{"formula": "W2MoGe2Si4 (010) surface", "sg": "C2/m, No. 12", "case": "6.9 Å thick", "xc": "r²SCAN", "surface energy γ [J/m²]": 2.18}
{"formula": "Pb4SeTe3", "sg": "R-3m, No. 166", "case": "point defect Se_Te (q = 0) (site 2 of 2), supercell of 32 atoms", "xc": "LDA", "average outward relaxation of the first-neighbor shell around the defect [Å]": -0.099, "maximum host-atom displacement Δr_max [Å]": 0.105}
{"formula": "SeS2", "sg": "C2, No. 5", "case": "point defect Se_i (q = 0), selenium-rich, 24 atoms/cell", "xc": "PBE+D3(BJ)", "defect formation enthalpy ΔHf [eV]": 1.03}
{"formula": "Ag-Rh compound AgRh3", "sg": "Pm-3m, No. 221", "xc": "PET-OMat-S (machine-learned potential)", "volume per atom [Å3/atom]": 14.9}
{"formula": "yttrium scandium nitride (YSc4N5)", "sg": "I4/m, No. 87", "case": "point defect O_N (next to 4 Sc and 2 Y), O doping level: 5%", "xc": "PBEsol", "theoretical energy separation between the highest filled and lowest empty states [eV]": 0.000}
{"formula": "In2TeSe", "sg": "P63mc, No. 186", "case": "point defect Si_In (next to 1 In and 3 Se), 1 of 16 replaced", "xc": "PET-OMat-S+D3(BJ) (machine-learned potential)", "substitution energy E_sub [eV]": 1.34}
{"formula": "rock-salt CsH", "xc": "PBEsol", "largest normal-mode wavenumber at the simulation cell's Brillouin-zone center [1/cm]": 488.9}
{"formula": "hafnium cobalt nickel silicide (HfCoNiSi2)", "sg": "I-4m2, No. 119", "xc": "PBE", "lattice parameter a [Å]": 3.735, "cell length c [Å]": 9.696, "D_calc [g/cm3]": 8.650, "average nearest-neighbor distance ⟨dNN⟩ [Å]": 2.382, "min. internuclear distance [Å]": 2.257}